DFT results

| crystal | space group | theory | remark | alloy formation enthalpy from the Cmc21 parent compounds KHO and CsHO [meV atom⁻¹] |
|---|---|---|---|---|
| CsKH2O2 | #1 | RPA@r2SCAN | doubtful: the cell and its end members may not have kept one structure | 31.84 |